{"compound": "perovskite CaZrO3", "system": "(001) film at +3% biaxial strain, space group Cc, pseudocubic axes a ≤ b, single domain at 0 K and fixed strain", "method": "PBEsol", "remark": "not checked against measurements", "effective out-of-plane k value over ±1 MV/cm": 21.9, "field-induced polarization perpendicular to the film at 1 MV/cm, for the stiffer field polarity [μC/cm2]": 1.85, "capacitive energy density at 1 MV/cm (E ⊥ film plane, stiffer bias direction) [J/cm³]": 0.93}
{"compound": "monoclinic ZrO2", "space_group": "P21/c", "system": "vacancy of Zr, charge -3, spin 1/2, about C1 symmetry, nucleus: Zr with 7 O at 2.07 to 2.25 Å, 3.2 Å from the atom with the most spin", "method": "r²SCAN on HSE06 geometries", "remark": "this charge is never the stable one", "e²qQ/h (⁹¹Zr) [MHz]": -19.9, "Voronoi spin population of the atom [electrons]": -0.003}
{"compound": "HfZrO4 (HZO)", "space_group": "Pc, No. 7", "system": "Al on the Zr site (AlZr), polar orthorhombic phase, Hf and Zr in alternate (001) planes, charge -1, atom: O with 1 Zr at 2.02 Å and 2 Hf at 2.02 to 2.12 Å, 2.8 Å from the defect", "method": "r2SCAN", "ground-state Bader charge of O [e]": -1.27, "shift in the QTAIM atomic charge of O from its value in the defect-free crystal [e]": 0.07}
{"compound": "gas-phase reaction Si2Cl6 → SiCl4 + SiCl2", "method": "PBE0-D3(BJ)", "remark": "the same calculation in ωB97M-V missed its lab check on main-group barriers", "activation enthalpy ΔH‡ at 298 K, one step [kJ mol⁻¹]": 189.9, "ΔS‡(298 K, 1 bar), single step [J/(mol K)]": 5}